Calculated properties

LDA run on AlInSb2 [P-4m2], +1.5% [001] uniaxial strain, lateral dimensions fixed finished: total energy per atom referenced to zero strain = 1.555 meV per atom, longitudinal stress in uniaxial tension (+) or compression (−) = 1.080 GPa
SevenNet-0 (machine-learned potential) run on WMoSe4, two-dimensional crystal, under an in-plane biaxial strain of -1.2% finished: total energy per atom referenced to zero strain = 3.923 meV per atom, average in-plane stress σ_2D (+ tensile, − compressive) = -1.682 N/m
SevenNet-l3i5 (machine-learned potential) run on HfTiO4 [C2/m], under biaxial strain of +4.5% in the (001) plane finished: total energy per atom referenced to zero strain = 50.29 meV per atom, mean in-plane stress σ_∥ (positive = tensile) = 12.15 GPa
SevenNet-l3i5 (machine-learned potential) run on AgAl3 [C2/m], +1.6% biaxial strain in the (001) plane, other dimensions held finished: total energy per atom referenced to zero strain = 3.999 meV per atom, mean in-plane stress σ_∥ (positive = tensile) = 2.256 GPa
vdW-DF2 run on Sr2HfTiO6 [I4/m], -1.5% biaxial strain in (001), no Poisson relaxation finished: total energy per atom referenced to zero strain = 6.914 meV per atom, mean in-plane stress σ_∥ (positive = tensile) = -5.571 GPa
MEAM (force field) run on fcc Pt, under biaxial strain of -1.5% in the (001) plane finished: total energy per atom referenced to zero strain = 5.867 meV per atom, mean in-plane stress σ_∥ (positive = tensile) = -4.342 GPa
SevenNet-l3i5 (machine-learned potential) run on Al2TaNbO8 [Cm], +2.4% biaxial strain in (010), no Poisson relaxation finished: total energy per atom referenced to zero strain = 17.05 meV per atom, mean in-plane stress σ_∥ (positive = tensile) = 8.789 GPa
SevenNet-0 (machine-learned potential) run on PtPd5Si3 [Amm2], under uniaxial strain of +0.75% in the [001] direction finished: total energy per atom referenced to zero strain = 0.169 meV per atom, longitudinal stress in uniaxial tension (+) or compression (−) = 0.497 GPa
MACE-MPA-0 (machine-learned potential) run on CoPd [Cmmm], under uniaxial strain of -2% in the [001] direction finished: total energy per atom referenced to zero strain = 1.795 meV per atom, longitudinal stress in uniaxial tension (+) or compression (−) = -2.147 GPa
LDA run on Cu2S [Pn-3m], +3% biaxial strain in (001), no Poisson relaxation finished: total energy per atom referenced to zero strain = 15.98 meV per atom, mean in-plane stress σ_∥ (positive = tensile) = 4.359 GPa
PET-OMat-S+D3(BJ) (machine-learned potential) run on Sc3InN4 [P-43m], under biaxial strain of -1% in the (111) plane finished: total energy per atom referenced to zero strain = 2.177 meV per atom, mean in-plane stress σ_∥ (positive = tensile) = -2.411 GPa
SevenNet-l3i5 (machine-learned potential) run on MoRu3 [P63/mmc], under biaxial strain of +1.5% in the (0001) plane finished: total energy per atom referenced to zero strain = 7.926 meV per atom, mean in-plane stress σ_∥ (positive = tensile) = 5.603 GPa